compound  space group  functional  magnetic moment per atom [μ_B/atom]
As2 O7 Si1  P2₁  r²SCAN  0.00